{"formula": "tetragonal FeGe₂", "sg": "I4/mcm", "case": "-2.4% uniaxial deformation along [001], cell otherwise fixed", "xc": "DFT (r2SCAN)", "net magnetic moment μ [μB/atom]": 0.53}